Computed values

[r²SCAN] CuMg2Pd (P4/mmm, tetragonal): width of hyperbolic range = 0.00 eV, mean interband ε2 from 800 to 2500 nm = 20